Computed values

When a surface Ta atom (bonded to 5 N, and to Cl of the adsorbate; 0.6 Å below the adsorbate-free surface's top heavy atom; one of 4 alike) beside reacted SiCl4 (split into Si (on N) and 4 × Cl (on Ta)) on structurally distorted (100)-oriented cubic TaN with a bare surface (θ = 0.65 nm⁻²) is calculated with PBEsol ΔSCF on r2SCAN+rVV10 geometries (remark: its lab check passed, but had no case like this; the thin slab distorts; the surface is metastable, as it has a lower form; the slab is probably too thin, so it may be 0.4 eV off; its calibration, in a metal, may not carry over; other products may be lower), the Ta 4f7/2 core-level binding energy relative to E<sub>F</sub> (calibrated against one experimental peak) is 23.77 eV.